Calculated properties

* Zn4SeS3 in P-43m, interstitial Ti, an ordered alloy: HSE distance from the Ti atom to its nearest neighbour, S (charge +3) 2.59 Å, distance from the Ti atom to its nearest neighbour, S (charge +2) 2.62 Å, distance from the Ti atom to its nearest neighbour, Zn (charge +1) 2.64 Å